Simulation summary

crystal & space group & system & method & result \\
\hline
Co$_2$AgCu & I4/mmm, no. 139 & V$_{\mathrm{Co}}^{×}$ center, 36-atom simulation cell & PBEsol & density of electronic states g(E) within roughly 0.4 eV on either side of the Fermi level 1.099 states/eV per atom; spin polarization ratio near the Fermi energy -72.18 %; total magnetic moment per cell 28.95 μ_B; highest spin moment of any atom 1.748 μ_B \\
BaSrCd2Sb2Br2 & P2/m & - & PET-MAD-S 1.6 (machine-learned potential) & average volume per atom 33.9 Å3/atom \\
cristobalite-type GeO$_2$ & P4$_1$2$_1$2, no. 92 & V$_{\mathrm{Ge}}^{×}$ center, 24-atom simulation cell & r2SCAN & average outward relaxation of the first-neighbor shell around the defect -0.392 angstrom; largest displacement of a host atom 0.752 angstrom \\
Co$_2$AlGe & P4/mmm, no. 123 & - & r2SCAN+rVV10 & density of electronic states g(E) within roughly 0.4 eV on either side of the Fermi level 0.476 states/eV per atom \\